ReF6 + Si2H6 → ReHF5 + SiH3SiH2F (gas-phase ligand exchange) | PBE0-D3(BJ)//ωB97X-D3(BJ) (remark: not checked against measurements; strong spin-orbit coupling is left out) | enthalpy change of the reaction at 298 K -25.6 kJ/mol
clean (100)-oriented TiN surface, MoOCl4 adsorbed on a full inhibitor layer of aniline (bound by aniline → C6H6N* + ½ H2; 4.5 per nm²), 1.78 nm² cell, gas at 10 Pa | transition-state theory on r2SCAN+rVV10 (remark: not checked against measurements; its electronic state is in doubt; the adsorbed precursor is ionized, so this holds only at about one per cell; with estimated vibrations) | log10 of the fractional coverage of physisorbed or chemisorbed intact molecules in equilibrium with the gas at 400 °C, not counting reactions -2.8
AlN (aluminum nitride) [P63mc, No. 186], ordered alloy formed by replacing 1 out of every 8 Al atoms with C, wurtzite structure, neutral Al7CN8 cell of symmetry P3m1, in shear on (10-10) along [-12-10], other stresses relaxed | r2SCAN meta-GGA (remark: run without spin, though a magnetic state lies lower at the highest stress) | ΔV/V_0 at shear strain γ = 19.2% -0.6 % | ΔV/V_0 at shear strain γ = 21% -0.8 % | ΔV/V_0 at shear strain γ = 22.8% -1.0 % | ΔV/V_0 at shear strain γ = 24.5% -1.6 %
a 4-layer stack of WS2 in AbA CaC AcA CaC stacking, sites lettered from the bottom, anions in capitals | rev-vdW-DF2 (remark: not checked against measurements) | in-plane lattice constant held at the single-layer value 3.170 angstrom | binding energy per pair of adjacent layers 22.72 meV Å⁻² | out-of-plane potential difference (top minus bottom, in vacuum) 61.1 mV | vertical electric polarisation P_2D (upwards taken as positive) 0.541 pC/m
tetragonal (P42/nmc) Hf0.5Zr0.5O2 doped with 18.8 at.% Ge (cation basis), stress-free, one quasi-random Hf13Zr13Ge6O64 cell | DFT-LDA (remark: the same calculation in r2SCAN+rVV10 missed its lab check; the tetragonal cell is distorted, and is tetragonal only on average) | one third of the trace of the static dielectric tensor at fixed strain 32.7 | lowest principal static dielectric constant at constant strain 18.7 | intermediate principal static dielectric constant (strain-clamped) 32.5 | highest principal static k value at fixed strain 46.9
gaseous Co(MeCp)(CO)2, name: dicarbonyl(methylcyclopentadienyl)cobalt | ωB97M-V//ωB97X-D3(BJ) (remark: spin-contaminated) | Co 3d contribution to the orbital occupied by the extra electron at the optimized anion geometry 60 % | C 2p contribution to the orbital occupied by the extra electron at the optimized anion geometry 22 % | C 2s contribution to the orbital occupied by the extra electron at the optimized anion geometry 12 % | excess-electron orbital weight outside the occupied free-atom shells (relaxed anion) 4 % | RMS radius of the excess-electron orbital in the relaxed anion 1.6 angstrom
adlayer of N(CH3)3 on the Al termination of Al3Ti(110), 1.4 nm² cell | optB88-vdW//rev-vdW-DF2 (remark: not checked against measurements) | mean adsorption energy (per adsorbate, negative for favorable adsorption) at a surface density of 0.7 nm⁻² -1.10 eV | mean adsorption energy (per adsorbate, negative for favorable adsorption) at a surface density of 1.4 nm⁻² -1.06 eV | mean adsorption energy (per adsorbate, negative for favorable adsorption) at a surface density of 2.1 nm⁻² -1.01 eV
Ru atom dissolved interstitially in amorphous Nb2O5, charge +1, Fermi level at mid-gap, mean over cells' lowest sites | r2SCAN+rVV10 on r2SCAN geometries (remark: not checked against measurements; a learned potential made the glass; charge or spin leaves the guest in some cells) | solution energy relative to bulk Ru 0.63 eV | E_sol vs. isolated Ru atom -6.04 eV
a-Si3N4 surface bearing 4.3 NH2 groups and 4.3 NH groups per nm², MoO2Cl2 adsorbed on a full inhibitor layer of CF3COOH (bound by CF3COOH + NH2* → C2O2F3* + NH3; 3.4 per nm²), less one molecule per cell,, 1.16 nm² cell | transition-state theory on rev-vdW-DF2//r2SCAN+rVV10 (remark: not checked against measurements; one patch of a glass that a learned potential made; the slab has a lower form; with estimated vibrations) | k_B T² d ln k_des/dT for molecular desorption at 400 °C 0.77 eV | log10 of the rate coefficient for molecular desorption in s⁻¹ at 250 °C 10.5 | log10 of the rate coefficient for molecular desorption in s⁻¹ at 400 °C 12.1 | log10 of the rate coefficient for molecular desorption in s⁻¹ at 550 °C 13.2
monoclinic hafnium oxide, Y incorporated on the Hf sublattice, with the pure elements as reservoirs | rev-vdW-DF2 with HSE06 band edges (remark: not checked against measurements) | formation energy (E_F = E_g/2) 0.71 eV | ground-state defect charge for E_F − E_V = E_g/2 -1 e
Ce-substituted Pca2₁ Hf0.5Zr0.5O2, 12.5% of cation sites, stress-free, one quasi-random Hf14Zr14Ce4O64 cell, uniform polarization reversal through the tetragonal structure | r2SCAN meta-GGA (remark: the same calculation in r2SCAN+rVV10 missed its lab check; real films switch at far lower fields) | E_c,int from the path's maximum slope, forward direction 12.0 MV/cm | intrinsic coercive field for backward switching, from the steepest slope of the energy path 11.6 MV/cm
aqueous conversion of [Mg(C2H6O7P2)(H2O)4] (octahedral, singlet, ligand bound by 2 phosphoryl O, protonated at alcohol O and phosphoryl O ×2) to [Mg(C2H6O7P2)(H2O)3] (octahedral, singlet, ligand bound by 1 alcohol OH and 2 phosphoryl O, protonated at coordinated alcohol O and phosphoryl O ×2), balanced by liquid water; ligand, in any protonation state: 1-hydroxyethane-1,1-diphosphonate | PBE0-D3(BJ)/SMD//B3LYP-D4 with no outer waters (remark: not checked against measurements) | ΔG° at 25 °C 5.3 kJ/mol
gas-phase dissociative ionization e⁻ + MeSH → SMe⁺ + H + 2 e⁻, parent molecule: methanethiol | PBE0-D3(BJ)//ωB97X-D3(BJ) (remark: not checked against measurements) | thermochemical onset at 0 K 12.65 eV
gaseous AlMe(OPh), name: methyl(phenoxo)aluminium | ωB97M-V//ωB97X-D3(BJ) (remark: not checked against measurements) | adiabatic ionization potential with rearrangement of the cation 6.20 eV
amorphous Al2O3 with 7.2 OH per nm², S atom (bonded to O of the surface; accepting 2 H bonds from O) of adsorbed atomic S, coverage 0.90 per nm² | r2SCAN+rVV10 (remark: one small patch, and a learned potential made the glass; the surface is metastable, as it has a lower form; at best metastable, as a reacted form is lower) | length of the S-O bond to the substrate 1.81 angstrom | minimum H···A hydrogen-bond distance with this atom as acceptor A and O as donor 2.10 angstrom | height relative to the topmost heavy atom of the surface before adsorption 0.0 angstrom
the aqueous conversion of [TiO(C2H5NO2)(H2O)4]²⁺ (distorted octahedral, singlet, ligand bound by 1 carboxyl O, protonated at amine N) to [Ti(C2H5NO2)(OH)2(H2O)3]²⁺ (octahedral, singlet, ligand bound by 1 carboxyl O, protonated at amine N), balanced by liquid water; ligand, in any protonation state: glycinate | r2SCAN-D4/SMD//B3LYP-D4 with no outer waters (remark: not checked against measurements) | ΔG° at 25 °C -20.1 kJ/mol
Si2H6 precursor or reactant on an unpassivated β-Ga2O3(010) surface, coverage 0.73 per nm², intact | r2SCAN+rVV10 (remark: not checked against measurements; the surface is metastable, as it has a lower form; at best metastable, as a reacted form is lower in r2SCAN+rVV10) | adsorption energy, defined as E(adsorbate/surface) − E(surface) − E(free adsorbate) -1.08 eV
IrO2⁻ + O dissociation channel of electron attachment to an isolated IrO3 molecule | ωB97M-V//ωB97X-D3(BJ) (remark: not checked against measurements) | thermochemical onset at 0 K 0.59 eV
Ir(111), with a quarter layer of O in fcc hollows (2×2), F atom (bonded to N; one of 3 alike) of intact adsorbed NF3, coverage 0.98 per nm² | PBEsol ΔSCF on r2SCAN+rVV10 geometries (remark: its lab check passed, but had no case like this; at best metastable, as a reacted form is lower) | E_B(F 1s) (E_F = 0, calibrated to one experimental line) 685.84 eV
Cu_Ta substitutional defect in amorphous TaC, mean over sites | RPBE on r2SCAN geometries (remark: not checked against measurements; a learned potential made the glass; only 1 site gave a value; sites were chosen for an easy hop of the host's atom) | E_m into a neighbouring V_Ta 1.02 eV
reaction Nb(N(CH3)2)5(g) + 15/2 SiH2I2(g) → NbSi2(s) + 2 SiI4(g) + 7/2 SiI2(g) + 5 HCN(g) + 10 H2(g) + 5 CH4(g) | optB88-vdW//rev-vdW-DF2 (remark: this method missed its lab check, putting depositions too far uphill) | ZPE-uncorrected reaction energy (electronic energies only) 9.69 eV | Δ_rG at 200 °C, p_i = 1 bar for every gas -2.82 eV | Δ_rG at 300 °C, p_i = 1 bar for every gas -5.08 eV | Δ_rG at 400 °C, p_i = 1 bar for every gas -7.35 eV
a-InGaZnO4 obtained at a quenching rate of 3 K ps⁻¹, Ga atom (bonded to 4 O; 3.09 Å from the defect) at an O vacancy holding one H (charge +1; as H on metal; the missing O was bonded to 3 In and 1 Zn; nearest metals Zn at 2.0 Å, In at 2.0 Å, In at 2.7 Å, In at 3.1 Å and Ga at 3.3 Å) | r2SCAN meta-GGA (remark: not checked against measurements; a learned potential made the glass; without the cell's charged background, about 0.2 eV higher per unit of positive charge; with the core hole its sign may differ) | initial-state contribution to the Ga 1s binding energy shift from the average over Ga atoms in the defect-free film 0.09 eV | defect-induced initial-state shift in the Ga 1s binding energy of the same atom 0.08 eV
free pair of neutral cobalt and bismuth atoms, lowest electronic state found, head-on collision, by centre-of-mass energy | scalar-relativistic PBE0 (remark: not checked against measurements; lacks spin-orbit coupling, which matters here) | distance of closest approach at 1 eV 1.966 angstrom | distance of closest approach at 3 eV 1.853 angstrom | distance of closest approach at 10 eV 1.657 angstrom | distance of closest approach at 30 eV 1.426 angstrom | distance of closest approach at 100 eV 1.150 angstrom | distance of closest approach at 300 eV 0.905 angstrom
H-passivated Si(100)-2×1 with each dimer atom bonded to one H, PH3 adsorbed, 1.18 nm² cell, gas at 10 Pa | transition-state theory on HSE06-D3(BJ)//r2SCAN+rVV10 (remark: not checked against measurements) | log10 of the fractional coverage of physisorbed or chemisorbed intact molecules in equilibrium with the gas at 250 °C, not counting reactions -7.8